Calculated properties

compound & symmetry & functional & result \\
\hline
HgSb4S8 & C2/c & r²SCAN+rVV10 & electron mass within layers 0.35 m_e; electron density of states mass 0.74 m_e; effective density of conduction states at 300 K 1.6e+19 per cm³; distance to the next conduction band 0.00 eV; hole mass 0.54 m_e; hole mass within layers 0.38 m_e \\
CoBrF & #12 & r²SCAN+U+rVV10 & electron mass within layers 15 m_e; electron density of states mass 11 m_e; effective density of conduction states at 300 K 8.6e+20 per cm³; distance to the next conduction band of its spin 0.07 eV; hole mass 1.1 m_e; hole mass within layers 0.76 m_e \\
IrAsS4 & C2/m & r²SCAN+rVV10 & electron mass within layers 0.18 m_e; electron density of states mass 0.32 m_e; effective density of conduction states at 300 K 4.4e+18 per cm³; distance to the next conduction band 1.76 eV; hole mass 0.88 m_e; hole mass within layers 0.76 m_e \\
BiTmCl$_{6}$ & #5 & r²SCAN+rVV10 & electron mass within layers 3.7 m_e; electron density of states mass 6.1 m_e; effective density of conduction states at 300 K 3.8e+20 per cm³; distance to the next conduction band 0.25 eV; hole mass 3.3 m_e; hole mass within layers 3.4 m_e \\
lithium aluminium amide (LiAl(NH$_{2}$)$_{4}$) & #14 & r²SCAN+rVV10 & electron mass within layers 0.50 m_e; electron density of states mass 0.49 m_e; effective density of conduction states at 300 K 8.7e+18 per cm³; distance to the next conduction band 1.46 eV; hole mass 11 m_e; hole mass within layers 14 m_e \\
C$_{15}$H$_{10}$KNO$_{5}$ & #4 & r²SCAN+rVV10 & electron mass within layers 5.4 m_e; electron density of states mass 6.8 m_e; effective density of conduction states at 300 K 4.5e+20 per cm³; distance to the next conduction band 0.30 eV; hole mass 6.8 m_e; hole mass within layers 5.2 m_e \\
YICl$_{2}$ & #12 & r²SCAN+rVV10 & electron mass within layers 0.98 m_e; electron density of states mass 1.1 m_e; effective density of conduction states at 300 K 2.8e+19 per cm³; distance to the next conduction band 0.34 eV; hole mass 7.4 m_e; hole mass within layers 19 m_e \\
PuSr$_{2}$Br$_{6}$ & #12 & r²SCAN+rVV10 & electron mass within layers 0.37 m_e; electron density of states mass 0.75 m_e; effective density of conduction states at 300 K 1.6e+19 per cm³; distance to the next conduction band of its spin 0.46 eV; distance to the conduction bottom of the other spin 0.45 eV; hole mass 5.1 m_e \\
VSe$_{2}$Br$_{2}$ & #2 & r²SCAN+rVV10 & electron mass within layers 5.2 m_e; electron density of states mass 8.2 m_e; effective density of conduction states at 300 K 5.9e+20 per cm³; distance to the next conduction band of its spin 0.04 eV; hole mass 1.8 m_e; hole mass within layers 1.6 m_e \\
Zn2P2S6 & C2/m & r²SCAN+rVV10 & electron mass within layers 0.27 m_e; electron density of states mass 0.37 m_e; effective density of conduction states at 300 K 5.8e+18 per cm³; distance to the next conduction band 1.14 eV; hole mass 0.75 m_e; hole mass within layers 0.53 m_e \\
Ge$_{2}$P$_{2}$Se$_{6}$ & #7 & r²SCAN+rVV10 & electron mass within layers 0.70 m_e; electron density of states mass 1.2 m_e; effective density of conduction states at 300 K 3.1e+19 per cm³; distance to the next conduction band 0.32 eV; hole mass 1.8 m_e; hole mass within layers 2.4 m_e \\
Sr(OH)Cl·4H2O & P-1 & r²SCAN+rVV10 & electron mass within layers 0.50 m_e; electron density of states mass 0.52 m_e; effective density of conduction states at 300 K 9.4e+18 per cm³; distance to the next conduction band 2.10 eV; hole mass 13 m_e; hole mass within layers 10 m_e \\
TmNaBr$_{4}$ & #10 & r²SCAN+rVV10 & electron mass within layers 0.70 m_e; electron density of states mass 2.8 m_e; effective density of conduction states at 300 K 1.2e+20 per cm³; distance to the next conduction band 1.43 eV; hole mass 2.0 m_e; hole mass within layers 2.5 m_e \\
BiNaGeS$_{3}$ & #11 & r²SCAN+rVV10 & electron mass within layers 0.34 m_e; electron density of states mass 0.94 m_e; effective density of conduction states at 300 K 2.3e+19 per cm³; distance to the next conduction band 0.20 eV; hole mass 0.81 m_e; hole mass within layers 0.69 m_e \\
Cd$_{5}$SrCl$_{12}$ & #12 & r²SCAN+rVV10 & electron mass within layers 0.39 m_e; electron density of states mass 0.42 m_e; effective density of conduction states at 300 K 6.8e+18 per cm³; distance to the next conduction band 0.94 eV; hole mass 7.1 m_e; hole mass within layers 9.3 m_e \\
P2S3 & Pmn21 & r²SCAN+rVV10 & electron mass within layers 1.2 m_e; electron density of states mass 2.4 m_e; effective density of conduction states at 300 K 9.2e+19 per cm³; distance to the next conduction band 0.19 eV; hole mass 2.3 m_e; hole mass within layers 3.0 m_e \\